Computed values

Task: estimate the HSE result for Ir at an interstitial site (Irᵢ) in gallium arsenide (charge +2, spin 1/2, about Cs symmetry, nucleus: As with 1 Ir at 2.42 Å and 3 Ga at 2.47 to 2.51 Å, 2.42 Å from the atom with the most spin, mean of 2 alike) (remark: rough, as it's sensitive to the k-mesh; the isotropic part lacks core polarization; in a test radical the isotropic part was over 25% off the all-electron value).
Answer: isotropic hyperfine coupling to arsenic-75 9.04 MHz and ⁷⁵As anisotropic HFCC (A∥ − A_iso)/2 15.3 MHz